Q: What does rev-vdW-DF2//r2SCAN+rVV10 give for the reaction [C5HF6O2]* + Ru(EtCp)2 → EtCp* + [C5HF6O2]Ru(EtCp) (Ru(EtCp)2 = bis(ethylcyclopentadienyl)ruthenium) at a full inhibitor layer of hexafluoroacetylacetone (enol) (bound by Hhfac + NH2* → C5HO2F6* + NH3; 1.7 per nm²) on amorphous Si3N4, surface groups: 4.3 NH2/nm² + 4.3 NH/nm² (1.16 nm² of surface per supercell) (remark: not checked against measurements; from a constrained structure, not a true saddle; its edge-sharing tetrahedra may be unusually reactive; one patch of a glass that a learned potential made; the slab has a lower form)?
A: The transition-state energy (relative to the separated reactants) is 4.54 eV and the activation barrier (from the adsorbed state) is 5.11 eV.

Task: estimate the PBEsol result for a Ge atom occupying a P lattice site in zinc blende BP (charge state -1).
Answer: distance from Ge to B (the 4 nearest B) 2.05 Å and stretching force constant between Ge and B (the 4 nearest B) 9.9 eV/Å²

Task: estimate the ωB97M-V//ωB97X-D3(BJ) result for the gas-phase dissociation Nb(O)H2⁻ → NbH2⁻ + O (remark: not checked against measurements).
Answer: dissociation energy at 0 K 8.23 eV

Task: estimate the ωB97X-D3(BJ) result for gaseous Si(NMe2)2(OEt) (name: bis(dimethylamido)(ethoxo)silicon).
Answer: Hirshfeld charge on the Si atom 0.34 e, least positive Hirshfeld charge on one dimethylamido ligand -0.11 e, most positive Hirshfeld charge on one dimethylamido ligand -0.08 e, Hirshfeld charge on the ethoxo ligand -0.15 e, Hirshfeld spin population on the Si atom 0.66 and lowest Hirshfeld spin population on one dimethylamido ligand 0.11

Task: estimate the HSE06 result for a substitutional Ga dopant paired with a substitutional Al dopant in diamond cubic Si in Fd-3m (charge -1, spin 1/2, about C3v symmetry, nucleus: Si with 4 Si at 2.35 to 2.36 Å, 3.71 Å from the atom with the most spin, mean of 3 alike).
Answer: net spin on the atom (in its Voronoi cell) 0.031 electrons, net s spin on the atom (in its PAW sphere) 0.002 electrons, net p spin on the atom (in its PAW sphere) 0.011 electrons and net d spin on the atom (in its PAW sphere) 0.001 electrons

Task: estimate the r2SCAN+rVV10//rev-vdW-DF2 result for breakdown of C2H5 already adsorbed on iridium (211) into CH3* and CH2* (remark: the same calculation in rev-vdW-DF2 missed its lab check).
Answer: activation barrier from the adsorbed reactant 1.03 eV

Q: What does transition-state theory on PBEsol with r2SCAN+rVV10's prefactor give for a single S adatom on Mo(110) (remark: the same calculation in r2SCAN+rVV10 missed its lab check on barriers)?
A: The rate per path of hopping in the easiest direction (25 °C) is 4.8 s⁻¹, the rate per path of hopping in the easiest direction (100 °C) is 1000 s⁻¹, the rate per path of hopping in the easiest direction (250 °C) is 480000 s⁻¹ and the rate per path of hopping in the easiest direction (400 °C) is 1.4e+07 s⁻¹.

Task: estimate the HSE06 (partly with r2SCAN force constants) + T-matrix and Boltzmann transport result for an As atom occupying a Mg lattice site in B1 MgO (+3 charge state, 1 × 10²⁰ defects per cm³, excluding phonon scattering by free carriers) (remark: the same calculation in r2SCAN missed its lab check on dopants that give free carriers).
Answer: lattice thermal conductivity at 300 K (with only the defect's mass change) 46.2 W/(m K)

Task: estimate the scalar-relativistic r2SCAN result for the zirconium–palladium neutral-atom pair in isolation (lowest electronic state found, relative to the separated-atom limit) (remark: not checked against measurements; r2SCAN's free Zr atom has a configuration that isn't the lowest in CCSD(T)).
Answer: interaction energy (1 Å apart) 189.5 eV, interaction energy (1.1 Å apart) 115.6 eV, interaction energy (1.2 Å apart) 71.10 eV, interaction energy (1.3 Å apart) 43.23 eV, interaction energy (1.4 Å apart) 25.49 eV and interaction energy (1.5 Å apart) 14.27 eV

Task: estimate the rev-vdW-DF2 result for an adatom of Cl on free-standing monolayer 2H-MoTe2.
Answer: most stable charge with Fermi level in mid gap -1 e

Q: What does ωB97M-V//ωB97X-D3(BJ) give for gaseous V(O)H2⁺ (triplet, rearranged, cation of: dihydridooxovanadium) (remark: the singlet is spin-contaminated, so the true gap is probably about twice this)?
A: The electronic energy of the singlet relative to the triplet is 0.39 eV.

Task: estimate the DD-PBE0 on HSE06 geometries result for a Ge atom occupying a Si lattice site paired with a C atom occupying an O lattice site in α-quartz SiO2 in P3221 (charge -1, spin 1/2, about C1 symmetry, nucleus: O with 2 Si at 1.60 to 1.65 Å, 2.81 Å from the atom with the most spin).
Answer: isotropic ¹⁷O hyperfine coupling a -8.93 MHz, axial ¹⁷O hyperfine coupling b (A∥ = a + 2b) -4.78 MHz, quadrupole coupling eQVzz/h of ¹⁷O -5.14 MHz and net spin on the atom (in its Voronoi cell) 0.028 electrons

Q: What does LAK ΔSCF on r2SCAN geometries give for a Ga atom (neighbours O at 1.83, 1.83 and 1.84 Å; H at 1.68 Å; nearest metal Ga at 2.93 Å; 1.68 Å from the defect) at an O vacancy holding one H (charge -1; as H on metal; the missing O was bonded to 1 In and 2 Ga; nearest metals Ga at 1.8 Å, Ga at 2.0 Å, Ga at 2.8 Å, In at 3.0 Å and Zn at 3.3 Å) in amorphous In-Ga-Zn-O (In:Ga:Zn = 1:3:2) (remark: not checked against measurements; a learned potential made the glass; metals trap two of the electrons, and in HSE06 such forms are almost never as stable as charge +1; includes a lasting rearrangement of the glass; without the cell's charged background, about 0.2 eV higher per unit of positive charge)?
A: The core-level Ga 2p binding-energy shift (relative to its element's mean in the defect-free film) is 0.10 eV.

Q: What does ωB97M-V//r2SCAN+rVV10 give for the etch reaction ScF3(s) + C2H6(g) → ScF2(C2H5)(g) + HF(g) of solid ScF3 in Pm-3m (remark: only r2SCAN+rVV10 has a lab check's verdict)?
A: The overall reaction energy per atom removed is 6.35 eV.

Q: What does PBEsol give for TiSi2 in Fddd (C54 structure, axes b < a < c, in biaxial tension in (010), equal strains in the plane, free along its normal)?
A: The mean in-plane true stress (at 0.8% biaxial strain) is 2.99 GPa, the mean in-plane true stress (at 2% biaxial strain) is 7.04 GPa, the mean in-plane true stress (at 4% biaxial strain) is 12.7 GPa, the mean in-plane true stress (at 6% biaxial strain) is 17.0 GPa and the mean in-plane true stress (at 8% biaxial strain) is 20.1 GPa.

Q: What does PBEsol (partly with r2SCAN force constants) + T-matrix and Boltzmann transport give for Be on C's site in 4H-SiC in P63mc (4H polytype, quasi-cubic (k) C site, charge -2, no free-carrier scattering, 1e20 defects/cm³) (remark: the same calculation in r2SCAN missed its lab check on dopants that give free carriers; the defect's scattering is probably a little low; the change in the bonds probably reaches beyond the atoms calculated)?
A: The mean phonon-defect scattering rate (2 THz) is 0.21 ns⁻¹, the mean phonon-defect scattering rate (3 THz) is 1.1 ns⁻¹, the mean phonon-defect scattering rate (4 THz) is 3.8 ns⁻¹, the mean phonon-defect scattering rate (6 THz) is 37 ns⁻¹, the mean phonon-defect scattering rate (8 THz) is 140 ns⁻¹ and the mean phonon-defect scattering rate (12 THz) is 110 ns⁻¹.

Q: What does LAK on r2SCAN geometries give for an O atom (bonded to 2 In and 1 Ga; 3.44 Å from the defect) at interstitial H (charge +1; as a hydroxyl; nearest metals Zn at 2.2 Å, Ga at 2.4 Å, In at 2.7 Å, Ga at 2.8 Å and In at 2.9 Å) in a-InGaZnO4 (remark: such values missed their lab check; a learned potential made the glass)?
A: The quadrupole coupling C_Q of ¹⁷O is 5.49 MHz.

Task: estimate the harmonic transition-state theory on rev-vdW-DF2 result for the decomposition HI* → H* + I* on the Si-terminated RhSi(011) slab (MnP prototype, axes b < a < c) (remark: this method missed its lab check on barriers; the saddle is mainly another motion than the bond's breaking).
Answer: log10 of the forward rate constant in s⁻¹ (200 °C) 11.0, log10 of the forward rate constant in s⁻¹ (300 °C) 11.4, log10 of the forward rate constant in s⁻¹ (400 °C) 11.6, log10 of the backward rate constant in s⁻¹ (300 °C, per site at unit coverages) 1.3 and log10 of the reaction probability per collision from the gas (300 °C) -0.1

Q: What does PBEsol on r2SCAN+rVV10 geometries give for rutile TiO2 ((001) film with in-plane lattice parameters fixed to those of RhO2, P42/mnm symmetry, ideal rutile axes ordered a ≤ b) (remark: this method missed its lab check)?
A: The optical permittivity along a is 7.65, the optical permittivity along b is 7.65 and the optical permittivity along c is 8.68.

Q: What does r2SCAN+rVV10 give for Cu adatom on suspended single-layer 1H-MoS2 with a single Nb_Mo substitution (adsorbed state, relaxed) (remark: this method missed its lab check)?
A: The distance from the sheet's mid-plane is 2.66 Å.

Task: estimate the PBEsol result for tungsten cluster containing 4 atoms, supported on silver(111) (lowest-energy structure found, unreacted with the surface) (remark: the same calculation in r2SCAN+rVV10 missed its lab check).
Answer: binding energy per atom against isolated adatoms (positive if bound) 3.19 eV, energy per atom relative to the bulk metal 3.21 eV, binding energy per atom against free atoms (positive if bound) 5.93 eV and energy to split into adsorbed clusters of 2 and 2 atoms 4.24 eV

Q: What does HSE06 ΔSCF on r2SCAN geometries give for an O atom (neighbours Zn at 2.00 Å (which has 4 O), In at 2.17 Å (6 O), In at 2.17 Å (5 O), In at 2.20 Å (5 O); 2.75 Å from the defect) at an O vacancy (charge +2; the missing O was bonded to 3 In and 1 Zn; nearest metals In at 2.3 Å, In at 2.3 Å, Zn at 2.6 Å, In at 2.6 Å and In at 3.7 Å) in amorphous In-Ga-Zn oxide (In:Ga:Zn = 5:1:3) (remark: not checked against measurements; a learned potential made the glass; without the cell's charged background, about 0.2 eV higher per unit of positive charge)?
A: The core-level O 1s binding-energy shift (relative to its element's mean in the defect-free film) is 0.12 eV.

Task: estimate the r²SCAN result for V_O + 2 H near the a-SiO2/a-InGaZnO4 interface (in the amorphous InGaZnO4, 3.3 Å away from interface 1) (remark: one site in one model; includes a wider rearrangement of the stack; a lower structure may be missing; the passivant doesn't stay bonded at the defect; an unsure charge correction; not checked against measurements).
Answer: binding energy (positive if bound) relative to 2 free H atoms (Fermi level at the VBM of amorphous InGaZnO4) 8.64 eV, binding energy (positive if bound) relative to 2 free H atoms (Fermi level at mid-gap of amorphous InGaZnO4) 7.13 eV and binding energy (positive if bound) relative to 2 free H atoms (Fermi level at the CBM of amorphous InGaZnO4) 5.62 eV

Q: What does optB88-vdW//rev-vdW-DF2 give for CH3OH(ads) → CH3(ads) + OH(ads) on γ-TiAl(110) with Al termination (remark: not checked against measurements)?
A: The reaction energy (each species adsorbed separately) is -1.24 eV.